formula & case & method & remark & electron affinity [eV] \\
\hline
ZnCl2 & sheet & HSE06@PBE & - & 2.8 \\
SnNiBr$_4$ & freestanding sheet & vdW-DF-cx & - & 5.5 \\
gallium selenide & freestanding sheet, in-plane uniaxial ε = -3%, ⊥ shortest lattice translation & PBE+SOC & - & 3.8 \\
bismuth sulfide & freestanding sheet, under an in-plane biaxial strain of +2% & r²SCAN & - & 4.5 \\
MoS2 & sheet, +0.5% biaxial strain in its plane & LAK & - & 4.3 \\
Zn$_2$In$_2$O$_5$ & freestanding sheet & GGA-PBE & - & 6.6 \\
MoTe2 & sheet & rVV10 & - & 4.0 \\
ordered MgCl$_{0.5}$Br$_{1.5}$ & freestanding sheet & HSE & - & 2.2 \\
chromium triiodide & freestanding sheet & HSEsol & - & 4.2 \\
yttrium oxybromide & freestanding sheet, fixed SbOBr cell & HSE & - & 2.0 \\
GeSe & sheet, +0.8% biaxial strain in its plane & DFT-LDA & - & 3.6 \\
HfSSe & freestanding sheet & r²SCAN & doubtful & 4.9 \\
lead(II) oxide & freestanding sheet, in-plane uniaxial ε = +2.4%, ⊥ shortest lattice translation & HSE03 & - & 1.8 \\
Zn2PBr & sheet & HSE06@PBE & doubtful & 3.6 \\
TiSn$_2$S$_3$Se$_3$ & freestanding sheet, uniaxial strain of -0.5% parallel to the shortest primitive vector & r²SCAN & doubtful & 6.0 \\
ordered Bi$_2$Se$_{0.5}$Te$_{2.5}$ & freestanding sheet, in-plane uniaxial ε = +2.4%, ⊥ shortest lattice translation & GGA-PBEsol & - & 4.7 \\